First-principles data

According to HSE06, the (11$\bar{2}$0) surface of Sc-Ir-Zn compound Sc$_{2}$Ir$_{3}$Zn (P$\bar{3}$m1) (13.3-Å-thick slab) (remark: doubtful: it includes the strain energy of another functional's geometry) has an E$_{surf}$ of 2.2 J/m^2.
At the r²SCAN level, the (11$\bar{2}$0) HfNbCS surface (P$\bar{6}$m2) (8.3-Å-thick slab) shows an E$_{surf}$ of 2.3 J/m^2.
According to GGA-PBEsol, the (001) surface of lanthanum iron silicide LaFeSi$_{2}$ (Cmcm) (6.0-Å-thick slab) has an E$_{surf}$ of 1.7 J/m^2.
At the LDA (VWN) level, the (101) surface of TiZn (P4/mmm) (18.0 Å film) (remark: doubtful: it includes the strain energy of another functional's geometry) shows an E$_{surf}$ of 2.1 J/m^2.
At the LDA level, the (11-20) surface of In2AlN3 (P-3m1) (6.3 Å film) (remark: doubtful: it includes the strain energy of another functional's geometry) shows an E$_{surf}$ of 1.7 J/m^2.
According to PET-MAD-S 1.6 (machine-learned potential), the (10$\bar{1}$0) surface of gallium aluminum antimonide Ga$_{2}$AlSb$_{3}$ (P6$_{3}$mc) (7.5-Å-thick slab) has an E$_{surf}$ of 0.5 J/m^2.
At the LDA level, the (010) surface of lanthanum cobalt carbide LaCoC$_{2}$ (Amm2) (11.3-Å-thick slab) (remark: doubtful: it includes the strain energy of another functional's geometry) shows an E$_{surf}$ of 2.1 J/m^2.
At the HSE12 level, the (10-10) surface of HfCuZn (P-62m) (5.8 Å film) (remark: doubtful: it includes the strain energy of another functional's geometry) shows an E$_{surf}$ of 2.3 J/m^2.
According to PBEsol+D3(BJ)+SOC, the (100) surface of Ti-Ga compound Ti$_{2}$Ga$_{5}$ (P4/mbm) (4.5-Å-thick slab) (remark: doubtful: it includes the strain energy of another functional's geometry) has an E$_{surf}$ of 2.3 J/m^2.
According to SevenNet-l3i5 (machine-learned potential), the (110) Mg$_{2}$Si$_{3}$O$_{8}$ surface (C2/m) (4.7-Å-thick slab) has an E$_{surf}$ of 0.9 J/m^2.
According to GGA-PBEsol, the (100) surface of SrPdIn4 (P21/m) (13.2 Å film) has an E$_{surf}$ of 0.8 J/m^2.
At the LDA level, the (010) surface of Sr2HfTe4 (Pbam) (19.7 Å film) (remark: doubtful: it includes the strain energy of another functional's geometry) shows an E$_{surf}$ of 0.6 J/m^2.
At the HSE06 level, the (001) surface of hafnium vanadium oxide HfVO$_{4}$ (P2$_{1}$/c) (9.7-Å-thick slab) (remark: doubtful: it includes the strain energy of another functional's geometry) shows an E$_{surf}$ of 1.0 J/m^2.
At the GGA-PBEsol level, the (11$\bar{2}$0) surface of tantalum titanium oxide TaTi$_{2}$O$_{6}$ (P$\bar{3}$1m) (9.9-Å-thick slab) shows an E$_{surf}$ of 1.1 J/m^2.
According to GGA-PBEsol, the (11-20) surface of Mg3Y4Bi (R-3m) (10.6 Å film) has an E$_{surf}$ of 0.9 J/m^2.
According to GGA-PBEsol, the (010) ordered Mg$_{0.5}$Cd$_{0.5}$Te surface (Cm) (11.4-Å-thick slab) has an E$_{surf}$ of 0.3 J/m^2.
According to r2SCAN+D3(BJ)-ATM, the (010) surface of Sc-Zr-Zn compound ScZrZn$_{2}$ (Cmcm) (4.7-Å-thick slab) has an E$_{surf}$ of 1.7 J/m^2.
At the GGA-PBEsol level, the (110) surface of Mn-Fe-Ni compound MnFeNi$_{2}$ (Pmmm) (4.0-Å-thick slab) (remark: not the ground state; doubtful: the cells may differ in a second way, such as a distortion that only some of them made, so their differences needn't come from the stated change) shows an E$_{surf}$ of 2.4 J/m^2.
At the GGA-PBEsol level, the (110) surface of potassium hexabromoosmate (K$_{2}$OsBr$_{6}$) (C2/m) (5.9-Å-thick slab) shows an E$_{surf}$ of 0.1 J/m^2.
At the GGA-PBEsol level, the (110) surface of Sc-Pd-Ni compound Sc$_{3}$PdNi$_{2}$ (P4/mmm) (4.5-Å-thick slab) shows an E$_{surf}$ of 1.3 J/m^2.
At the r2SCAN+D3(BJ) level, the (110) surface of MgAuSb (F-43m) (6.8 Å film) shows an E$_{surf}$ of 0.9 J/m^2.
At the MS-PBEl level, the (11-20) surface of BaMgBiH (P3m1) (7.2 Å film) (remark: doubtful: it includes the strain energy of another functional's geometry) shows an E$_{surf}$ of 0.5 J/m^2.
According to LDA+U, the (010) surface of copper(III) oxide (Cu$_{2}$O$_{3}$) (Fdd2) (5.9-Å-thick slab) (remark: doubtful: it includes the strain energy of another functional's geometry) has an E$_{surf}$ of 1.6 J/m^2.
According to r²SCAN, the (110) surface of scandium indium aluminum nitride Sc$_{2}$InAlN$_{4}$ (P4/mmm) (4.4-Å-thick slab) has an E$_{surf}$ of 1.1 J/m^2.